DFT results

PBEsol gives MoSiC2 (P3m1, trigonal) a lattice constant a of 3.098 Å and a lattice constant c of 16.49 Å.
PBE+D3(BJ) predicts that substitutional S on the Br site (SBr) (next to 3 Pb) in Pb2SnBr2I4 (P3m1, trigonal) (1 out of 8) has a lattice constant a of 4.448 Å, a lattice constant c of 20.23 Å, a mean distance from the doped site to its 3 nearest neighbours of 2.783 Å and a change in volume per atom of -1.523 %.
PBE gives substitutional Sb on the Te site (SbTe) in ordered CdSe0.5Te0.5 (R3m, rhombohedral) (-1.2% (0001) biaxial strain ({111} of the parent cubic lattice), 1 out of 7 replaced) a lattice constant a of 4.479 Å, a lattice constant c of 22.50 Å, a mean distance from the doped site to its 4 nearest neighbours of 2.767 Å and a change in volume per atom of 0.409 %.
LDA gives O substituting for N (next to 6 V) in TaV2N3 (P-6m2) (16.7% O) a lattice constant a of 2.790 Å, a lattice constant c of 8.093 Å, a mean distance from the doped site to its 6 nearest neighbours of 2.094 Å and a change in volume per atom of 0.613 %.
PBE+D3(BJ) predicts that substitutional P on the Se site (PSe) in SnSSe (P63mc, hexagonal) (+0.75% biaxial strain in the (0001) plane (indexed on the ordered cell), 1 in 8) has a lattice constant a of 3.779 Å, a lattice constant c of 11.61 Å, a mean distance from the doped site to its 3 nearest neighbours of 2.611 Å and a change in volume per atom of -1.986 %.
PBE+D3(BJ) gives substitutional Ta on the Zr site (TaZr) in ZrSnS2Te2 (P3m1, trigonal) (1 out of 4) a lattice constant a of 3.784 Å, a lattice constant c of 12.43 Å, a mean distance from the doped site to its 3 nearest neighbours of 2.482 Å and a change in volume per atom of -1.705 %.
PBE gives ScGaO3 (R3c, rhombohedral) a lattice constant a of 5.229 Å, a lattice constant c of 13.96 Å, a density of 4.902 g/cm³, a mean distance to the nearest neighbour of 1.980 Å and a shortest distance between two atoms of 1.954 Å.
PBEsol predicts that substitutional Mo on the vanadium site (Mo_V) in sodium orthovanadate (Na3VO4) (I-42m, tetragonal) (biaxial ε∥ = +2.4% on (001), doping level 1/4) has a lattice constant a of 5.119 Å, a lattice constant c of 9.158 Å, a mean distance from the doped site to its 4 nearest neighbours of 1.820 Å and a change in volume per atom of -0.088 %.
PBEsol predicts that substitutional Na on the Ca site (NaCa) in CaScPt4 (F-43m, cubic) (1 out of 4) has a lattice constant a of 7.499 Å, a mean distance from the doped site to its 16 nearest neighbours of 3.105 Å and a change in volume per atom of -0.531 %.
r2SCAN+D3(BJ) gives ZrSnS4 (P2/m, monoclinic) a lattice constant a of 5.896 Å, a lattice constant b of 3.653 Å, a lattice constant c of 6.411 Å, a density of 4.069 g/cm³, a mean distance to the nearest neighbour of 2.553 Å and a mean distance from Sn to its 6 nearest neighbours of 2.572 Å.
PBE predicts that substitutional Se on the Cl site (SeCl) in ordered KI0.75Cl0.25 (Pm-3m, cubic) (1 out of 4) has a lattice constant a of 7.051 Å, a mean distance from the doped site to its 6 nearest neighbours of 3.664 Å and a change in volume per atom of 0.735 %.
PBE+D3(BJ) predicts that substitutional Pt on the Sn site (PtSn) in NbSnTe4 (P2/m, monoclinic) (1 out of 4) has a lattice constant a of 6.153 Å, a lattice constant b of 3.770 Å, a lattice constant c of 7.352 Å, a mean distance from the doped site to its 6 nearest neighbours of 2.716 Å and a change in volume per atom of -1.798 %.